## CsKTl2O2 in Cm
DD-r2SCANH results
computed bandgap energy: 2.82 eV

## CMgN₂ in I4̄m2
M06-SX results
computed bandgap energy: 5.12 eV